Simulation summary

free-standing TiO$_{2}$ in the rutile structure (P42/mnm, (100) slab, thickness = 6 cation layers), 2×2 supercell, 3 HF adsorbed on each surface per 54 Å² cell / r²SCAN+rVV10 (remark: not checked against measurements; these methods wrongly put other TiO2 phases below rutile) / formation energy from bulk rutile (P42/mnm) and free HF molecules at 0 K -54.1 meV per cation